Simulation summary

| Compound | Symmetry | System | Functional | Remark | Result |
|---|---|---|---|---|---|
| FePb$_2$ | I4/mcm | - | PET-OMat-S (machine-learned potential) | - | lowest q = 0 optical phonon frequency ν$_{opt}$ (minus sign if imaginary) 50.68 cm-1 |
| LaCuAl6 | P4/mmm | - | PET-OMAD-S (machine-learned potential) | - | lowest q = 0 optical phonon frequency ν$_{opt}$ (minus sign if imaginary) 57.06 cm-1 |
| CdO | I4/m | +3.6% strain along the [100] axis, no transverse cell relaxation | DFT-PBEsol | - | lowest q = 0 optical phonon frequency ν$_{opt}$ (minus sign if imaginary) 45.28 cm-1 |
| Ba2CuAg | R3m | - | PET-OMat-S (machine-learned potential) | - | lowest q = 0 optical phonon frequency ν$_{opt}$ (minus sign if imaginary) 50.58 cm-1 |
| NbCoSi$_2$ | P4/nmm | - | DFT (r2SCAN) | - | lowest q = 0 optical phonon frequency ν$_{opt}$ (minus sign if imaginary) 146.1 cm-1 |
| MgAg2TiS4 | I-4 | - | DFT (r2SCAN) | - | lowest q = 0 optical phonon frequency ν$_{opt}$ (minus sign if imaginary) 34.62 cm-1; average ε$_∞$ 6.583; polarization-averaged long-wavelength refractive index 2.566 |
| LaCuO$_3$ | R$\bar{3}$c | +2.4% strain along the [11$\bar{2}$0] axis, no transverse cell relaxation | MACE-MPA-0 (machine-learned potential) | - | lowest q = 0 optical phonon frequency ν$_{opt}$ (minus sign if imaginary) 65.57 cm-1 |
| TaZnAl$_2$ | I$\bar{4}$m2 | - | optB86b-vdW | - | lowest q = 0 optical phonon frequency ν$_{opt}$ (minus sign if imaginary) 130.1 cm-1 |
| ScTaO$_4$ | I$\bar{4}$m2 | - | MACE-MPA-0 (machine-learned potential) | - | lowest q = 0 optical phonon frequency ν$_{opt}$ (minus sign if imaginary) 93.34 cm-1 |
| InGe$_2$SbSe$_5$ | P3m1 | - | r2SCAN+rVV10 | - | lowest q = 0 optical phonon frequency ν$_{opt}$ (minus sign if imaginary) 29.93 cm-1 |
| Mg3La3Zn2Al | P-62m | - | HSEsol | - | lowest q = 0 optical phonon frequency ν$_{opt}$ (minus sign if imaginary) 71.31 cm-1 |
| Au$_3$TaS$_3$Te | R3m | - | DFT (r2SCAN) | - | lowest q = 0 optical phonon frequency ν$_{opt}$ (minus sign if imaginary) 16.71 cm-1 |
| Ga$_2$Al$_2$P$_3$Sb | C2 | 6 GPa | DFT (LDA) | - | lowest q = 0 optical phonon frequency ν$_{opt}$ (minus sign if imaginary) 81.26 cm-1 |
| InGa$_2$TeSe$_2$ | P3m1 | - | r2SCAN+D3(BJ) | - | lowest q = 0 optical phonon frequency ν$_{opt}$ (minus sign if imaginary) 14.71 cm-1 |
| In3BN3P | P3m1 | +2% biaxial strain in the (11-20) plane, other dimensions held | MACE-MPA-0 (machine-learned potential) | - | lowest q = 0 optical phonon frequency ν$_{opt}$ (minus sign if imaginary) 50.29 cm-1 |
| LiS$_2$ | P2$_1$/c | - | DFT-PBEsol | - | lowest q = 0 optical phonon frequency ν$_{opt}$ (minus sign if imaginary) -88.63 cm-1 |
| PdRuGe | P6$_3$/mmc | - | PET-OMat-S (machine-learned potential) | - | lowest q = 0 optical phonon frequency ν$_{opt}$ (minus sign if imaginary) 22.39 cm-1 |
| LiYNiSi | F$\bar{4}$3m | - | DFT (r2SCAN) | - | lowest q = 0 optical phonon frequency ν$_{opt}$ (minus sign if imaginary) 164.3 cm-1 |
| gamma-FeSi$_2$ | - | +1% biaxial strain in (111), no Poisson relaxation | DFT (LDA) | - | lowest q = 0 optical phonon frequency ν$_{opt}$ (minus sign if imaginary) 299.1 cm-1 |
| Ni$_5$Pb | R32 | lattice parameters set to Pd$_5$Pb values | DFT (r2SCAN) | doubtful | lowest q = 0 optical phonon frequency ν$_{opt}$ (minus sign if imaginary) -78.64 cm-1 |
| V$_5$Cr | P4/mmm | - | hybrid DFT (HSE06) | - | lowest q = 0 optical phonon frequency ν$_{opt}$ (minus sign if imaginary) -114.4 cm-1 |
| K2AgIrCl6 | P-3m1, #164 | under uniaxial strain of +1% in the [1-100] direction | hybrid DFT (HSE06) | - | lowest q = 0 optical phonon frequency ν$_{opt}$ (minus sign if imaginary) -38.60 cm-1 |
| Hf$_2$ZrIn$_3$ | Cmmm | - | hybrid DFT (HSE06) | - | lowest q = 0 optical phonon frequency ν$_{opt}$ (minus sign if imaginary) 107.8 cm-1 |
| chalcopyrite CdSiAs$_2$ | - | applied [110]–[001] shear of +4.5% | B3LYP+SOC | - | lowest q = 0 optical phonon frequency ν$_{opt}$ (minus sign if imaginary) 55.81 cm-1 |
| C$_5$N$_4$ | R3c | 0.5 GPa | rVV10 | - | lowest q = 0 optical phonon frequency ν$_{opt}$ (minus sign if imaginary) 60.13 cm-1 |
| SrAg2S2 | I41/amd | +2% uniaxial strain along [110], other dimensions held | hybrid DFT (HSE06) | - | lowest q = 0 optical phonon frequency ν$_{opt}$ (minus sign if imaginary) 23.27 cm-1 |
| K$_2$MnI$_5$Br | I4mm | lattice parameters set to Rb$_2$MnI$_5$Br values | PET-OMat-S (machine-learned potential) | - | lowest q = 0 optical phonon frequency ν$_{opt}$ (minus sign if imaginary) -28.40 cm-1 |
| Pb$_4$PtS$_4$Se | R$\bar{3}$m | - | DFT-PBEsol | - | lowest q = 0 optical phonon frequency ν$_{opt}$ (minus sign if imaginary) 33.01 cm-1 |
| GaIn$_3$As$_2$BiSb | Cm | - | DFT-PBEsol | - | lowest q = 0 optical phonon frequency ν$_{opt}$ (minus sign if imaginary) 23.63 cm-1 |
| VFeB$_2$ | Amm2 | 10 GPa | PET-OMat-S (machine-learned potential) | - | lowest q = 0 optical phonon frequency ν$_{opt}$ (minus sign if imaginary) 284.9 cm-1 |
| CoCu5 | P4/mmm | +0.75% uniaxial strain along [001] | MEAM (force field) | - | lowest q = 0 optical phonon frequency ν$_{opt}$ (minus sign if imaginary) 80.32 cm-1 |
| CaIr$_2$BP | I4mm | - | PET-OMat-S (machine-learned potential) | - | lowest q = 0 optical phonon frequency ν$_{opt}$ (minus sign if imaginary) 99.55 cm-1 |